Q: What does MACE-MPA-0 (machine-learned potential) give for the (111) surface of delta′-LiAl3 (space group Pm-3m) (6.9 Å film)?
A: The E$_{surf}$ is 0.6 J m-2.